Simulation summary

When the (11-20) facet of C2N2NbZr3 [R-3m] (6.4 Å film) is calculated with r2SCAN+SOC, the density of states N(E) averaged over approximately E_F ± 0.2 eV is 0.450 states/eV per atom. We ran HISS on CN3Zr4 [P-3m1] and found that its density of states N(E) averaged over approximately E_F ± 0.2 eV is 0.207 states/eV per atom. When the (110) facet of AlCoTi [Cmcm] (10.9 Å film) is calculated with optB86b-vdW, the density of states N(E) averaged over approximately E_F ± 0.2 eV is 0.955 states/eV per atom. When the (10-11) facet of Co2CuSc4 [R-3m] (11.2 Å film) is calculated with r2SCAN+rVV10, the density of states N(E) averaged over approximately E_F ± 0.2 eV is 0.767 states/eV per atom.